{"formula": "ordered Ga0.75Al0.25P", "sg": "R3m, no. 160", "xc": "r2SCAN meta-GGA", "volume [Å³ per atom]": 20.3}
{"formula": "LaScSe2", "sg": "P4/mmm", "xc": "PET-OMat-S (machine-learned potential)", "lowest optical phonon at the zone centre (negative if imaginary) [cm⁻¹]": 49.94}
{"formula": "infinite-layer SrCuO2", "sg": "P4/mmm, no. 123", "case": "[110] axis strained uniaxially by +2.4%", "xc": "GGA-PBEsol", "phonon-limited resistivity at 300 K [μΩ cm]": 11.8}
{"formula": "YMn2Ga2C", "sg": "P4/mmm, no. 123", "xc": "r2SCAN meta-GGA", "density of states within about 0.2 eV of the Fermi level [states/eV per atom]": 0.358, "spin polarisation near the Fermi level [%]": 37.10, "largest spin moment on one atom [μB]": 2.843}
{"formula": "red copper oxide", "sg": "Pn-3m, no. 224", "xc": "TASK", "calculated smallest direct gap [eV]": 0.918, "measured": "band gap = 2.17 eV (300 K, direct)"}
{"formula": "InCdBiBr5Cl", "sg": "P1", "xc": "DD-r²SCANH", "calculated band gap [eV]": 4.33}
{"formula": "Sr2YScNi4Zn2", "sg": "C222, no. 21", "case": "cell parameters taken from Sr2YScPt4Zn2", "xc": "GGA-PBEsol", "density of states within about 0.2 eV of the Fermi level [states/eV per atom]": 0.626}
{"formula": "Sc2Si2Se7", "sg": "C2/m", "xc": "MACE-MPA-0 (machine-learned potential)", "shear modulus (Hill average) [GPa]": 18.95, "Young's modulus (Hill average) [GPa]": 49.62, "Poisson's ratio (Hill average)": 0.310, "longitudinal speed of sound in a polycrystal [km/s]": 4.216, "transverse speed of sound in a polycrystal [km/s]": 2.214, "elastic Debye temperature [K]": 244.8}
{"formula": "ZnHfO3", "sg": "R-3, no. 148", "xc": "OFR2", "remark": "doubtful", "hole mass (harmonic mean over directions) [m_e]": 1.624}
{"formula": "Ir7In", "sg": "Fm-3m, no. 225", "xc": "PET-OMat-S (machine-learned potential)", "formation energy [eV per atom]": 0.05}
{"formula": "Mg7S2Se3Te2", "sg": "R3m, no. 160", "xc": "r2SCAN meta-GGA", "lowest optical phonon at the zone centre (negative if imaginary) [cm⁻¹]": 25.04}
{"formula": "Ti2BTe", "sg": "R-3m, no. 166", "case": "cell parameters taken from Hf2BTe", "xc": "HSE06 hybrid DFT", "lowest optical phonon at the zone centre (negative if imaginary) [cm⁻¹]": 75.04}
{"formula": "SrZn2Ge2", "sg": "P-3m1", "case": "on the lattice of SrSn2Ge2", "xc": "HSE06 hybrid DFT", "density of states within about 0.2 eV of the Fermi level [states/eV per atom]": 0.459}
{"formula": "TiRh4Zn2Mg", "sg": "P4/mmm, no. 123", "xc": "GGA-PBEsol", "volume [Å³ per atom]": 13.7}
{"formula": "Ti2TaMoNb2C6", "sg": "C2, no. 5", "xc": "PET-OMat-S (machine-learned potential)", "elastic Debye temperature [K]": 700.6}
{"formula": "BaIn2Te2Se2", "sg": "C2", "xc": "r²SCAN+SOC", "volume [Å³ per atom]": 35.3}